Simulation summary

We ran LAK on r2SCAN geometries on an O atom (bonded to 1 In, 1 Ga and 2 Zn; 2.61 Å from the defect) at an O vacancy holding one H (charge -1; as H on metal; the missing O was bonded to 2 Ga and 1 Zn; nearest metals Ga at 1.4 Å, Ga at 1.4 Å, Zn at 1.9 Å, Ga at 3.8 Å and In at 3.8 Å) in amorphous InGaZnO4 with a low mass density of 5.24 g cm⁻³ (remark: such values missed their lab check; a learned potential made the glass; metals trap two of the electrons, and in HSE06 such forms are almost never as stable as charge +1) and found that its quadrupole coupling C_Q of ¹⁷O is 2.31 MHz. When an O atom (neighbours Zn at 1.85 Å (which has 4 O), Zn at 1.86 Å (4 O), In at 2.02 Å (6 O); 3.45 Å from the defect) at an O vacancy (charge +2; the missing O was bonded to 4 Zn; nearest metals Zn at 2.4 Å, Zn at 2.5 Å, Zn at 2.6 Å, Zn at 2.6 Å and Zn at 3.3 Å) in a-InZnO (In:Zn = 1:3) is calculated with LAK on r2SCAN geometries (remark: such values missed their lab check; a learned potential made the glass; includes a lasting rearrangement of the glass), the quadrupole coupling C_Q of ¹⁷O is 4.58 MHz and the field-gradient asymmetry η is 0.43. When an O atom (bonded to 2 Ga and 2 Zn; 2.54 Å from the defect) at an O vacancy holding one H (charge -1; as H on metal; the missing O was bonded to 3 Ga and 1 Zn; nearest metals Ga at 2.0 Å, Ga at 2.2 Å, Ga at 2.4 Å, Zn at 2.4 Å and Ga at 3.0 Å) in amorphous InGaZnO_x (In/Ga/Zn molar ratio 1/3/2) is calculated with LAK on r2SCAN geometries (remark: such values missed their lab check; a learned potential made the glass; it may ionize in a larger cell; metals trap two of the electrons, and in HSE06 such forms are almost never as stable as charge +1; includes a lasting rearrangement of the glass), the quadrupole coupling C_Q of ¹⁷O is 4.25 MHz.